First-principles data

- α-cristobalite SiO2(101) with a single-silanol density of 4.9 nm⁻², band of the antisymmetric Hf-Cl stretch of Cl bonded to Hf (the lower in wavenumber of 2 such; one mode per cell) at the reacting site after the step Hf-O-H* + HfCl4 → Hf-O-HfCl3* + HCl (earlier: HfCl4 binds at O-H and loses Cl as HCl, then H2O replaces the grafted group's Cl with OH, releasing HCl (three times)), 1.6 nm² cell: rev-vdW-DF2 (remark: the product may have lower forms) ⟨d⟩ of the stretching bonds 2.411 Å